DFT results

Within rev-vdW-DF2, the band of the Si-H stretch of SiH bonded to three Si (the lower in wavenumber of 2 such; one mode per cell) at the reacting site after the step Si-H* + SiMe3(NMe2) → Si-SiMe3* + HNMe2 on H/Si(111) at 1 ML coverage (one H atop each surface Si) (1.2 nm² supercell) (remark: not checked against measurements; the product may have lower forms) is found to have an IR intensity per cell with the field normal to the surface of 12 km/mol.
Within PBEsol + harmonic transition-state theory on rescaled r2SCAN geometries and vibrations, F migration by the interstitial mechanism in Ru2Al3 in I4/mmm (in the fastest direction, within the (001) plane, under 1 bar of F2, as if the solution stayed dilute and no compound formed) (remark: not checked against measurements; the barrier differs much at the rougher settings that chose the path; beyond the dilute limit, so only a formal value) is found to have a log₁₀[Φ/(atoms m⁻¹ s⁻¹)] at 100 °C of 12.3.
Within r2SCAN+rVV10, wurtzite Al0.75Sc0.25N with Ga on 8.33% of the cation sites ((0001) film at +1% biaxial strain, one quasi-random Al32Sc12Ga4N48 cell) is found to have a mean net Bader charge of Al of 2.49 e, a mean net Bader charge of Ga of 1.64 e, a mean net Bader charge of Sc of 1.89 e and a mean net Bader charge of N of -2.27 e.
Within CCSD(T)//PBE0-D3(BJ), the gas-phase reaction InMe2(OPh) → InMe2 + OPh (remark: not checked against measurements) is found to have a bond strength as the dissociation enthalpy at T = 298 K of 288.2 kJ mol⁻¹.